First-principles data

tetragonal Ti2NbPd in P4/mmm, #123, (110)-oriented surface, film 6.7 angstroms in thickness / r2SCAN meta-GGA / DOS within ~0.2 eV of EF: 1.486 states/eV per atom
tetragonal MgIr4 in I4/m, #87, (110)-oriented surface, film 12.9 angstroms in thickness / HSEsol / DOS within ~0.2 eV of EF: 0.535 states/eV per atom
tetragonal Ru3RhAl4 in I4/mmm, #139, (100)-oriented surface, film 8.4 angstroms in thickness / r2SCAN+D3(BJ) / DOS within ~0.2 eV of EF: 0.661 states/eV per atom
YbAl2Ge2, (0001)-cut slab, slab thickness of about 14 Å / DFT-LDA (remark: doubtful) / DOS within ~0.2 eV of EF: 0.904 states/eV per atom
LiCrSe2, (11-20)-cut slab, t_film ≈ 7 Å, surface ∥ parent {110}_cubic, outermost Li → Na / DFT (PBEsol) / DOS within ~0.2 eV of EF: 0.399 states/eV per atom / spin polarization near EF: 100 % / largest on-site spin moment: 2.988 Bohr magnetons
tetragonal Ta2VMo3 in P4/mmm, #123, (101)-oriented surface, film 11.9 angstroms in thickness / r2SCAN+SOC / DOS within ~0.2 eV of EF: 0.864 states/eV per atom
rhombohedral Pd8AuSn6 in R-3, #148, (10-11)-oriented surface, film 12.4 angstroms in thickness / r2SCAN meta-GGA / DOS within ~0.2 eV of EF: 0.416 states/eV per atom
cubic MgHfPtPd in F-43m, #216 / DFT (PBEsol) / DOS within ~0.2 eV of EF: 0.532 states/eV per atom / average Fermi velocity: 6.099 10⁵ m/s / shear modulus (VRH average): 44.14 GPa / VRH Young's modulus: 121.1 GPa / single-crystal elastic constant C11: 187.4 GPa / single-crystal elastic constant C12: 142.2 GPa
TiCuGeSi in P4/nmm, (101) surface, 10.0 Å film / r2SCAN meta-GGA / DOS within ~0.2 eV of EF: 0.582 states/eV per atom
ScAu2AgGa2 in P-3m1, (11-20) surface, 4.4 Å film / HSE06 hybrid DFT / DOS within ~0.2 eV of EF: 0.491 states/eV per atom
ScAgSn in P-6m2, (11-20) surface, 4.7 Å film / r2SCAN meta-GGA / DOS within ~0.2 eV of EF: 0.952 states/eV per atom
LiCe2O3H in Immm, (100) surface, 8.6 Å film / DFT (PBEsol) / DOS within ~0.2 eV of EF: 1.554 states/eV per atom / spin polarization near EF: 87.49 % / largest on-site spin moment: 0.788 Bohr magnetons
tetragonal V5Ga3 in I-4m2, #119 / N12 / DOS within ~0.2 eV of EF: 0.699 states/eV per atom
orthorhombic HoNiGe2 in Cmcm, #63 / DFT (PBEsol) / DOS within ~0.2 eV of EF: 1.381 states/eV per atom / spin polarization near EF: -71.70 % / largest on-site spin moment: 3.602 Bohr magnetons
trigonal SrLaPt2As2 in P-3m1, #164 / BEEF-vdW / DOS within ~0.2 eV of EF: 0.263 states/eV per atom
tetragonal TaRh5Ga4 in P4/mmm, #123, (110)-oriented surface, film 8.3 angstroms in thickness / DFT (PBEsol) / DOS within ~0.2 eV of EF: 0.535 states/eV per atom
tetragonal PtAuSn4 in P4/mmm, #123 / DFT (PBEsol) / DOS within ~0.2 eV of EF: 0.447 states/eV per atom / shear modulus (VRH average): 13.25 GPa / VRH Young's modulus: 37.91 GPa / single-crystal elastic constant C11: 109.3 GPa / single-crystal elastic constant C12: 91.04 GPa / single-crystal elastic constant C13: 73.34 GPa
rhombohedral MgZr2N in R3m, #160 / TASK / DOS within ~0.2 eV of EF: 0.471 states/eV per atom / average Fermi velocity: 4.093 10⁵ m/s
monoclinic Sr3Mg2Al4 in C2/m, #12, (010)-oriented surface, film 9.6 angstroms in thickness / vdW-DF3-opt1 / DOS within ~0.2 eV of EF: 0.629 states/eV per atom
orthorhombic Ti3Ge in Cmcm, #63, (010)-oriented surface, film 9.1 angstroms in thickness / WC / DOS within ~0.2 eV of EF: 1.142 states/eV per atom
orthorhombic Sr2CaAu in Pnma, #62, (001)-oriented surface, film 10.7 angstroms in thickness / HSE06 hybrid DFT / DOS within ~0.2 eV of EF: 0.721 states/eV per atom
trigonal NiCuSb2 in P-3m1, #164 / r2SCAN+rVV10 / DOS within ~0.2 eV of EF: 0.358 states/eV per atom / average Fermi velocity: 7.712 10⁵ m/s
CrCuAl in P4/nmm, (101) surface, 8.3 Å film / HSE12s / DOS within ~0.2 eV of EF: 0.371 states/eV per atom
trigonal Cu3Al in P3m1, #156, (11-20)-oriented surface, film 4.0 angstroms in thickness / HISS / DOS within ~0.2 eV of EF: 0.356 states/eV per atom